Q: What does PBEsol give for ordered Cu2ZnGeS2Te1.5Se0.5 [P1]?
A: The mixing enthalpy with respect to C2 Cu2ZnGeS2Te2 and C2 Cu2ZnGeS2Se2 is 6.230 meV atom⁻¹.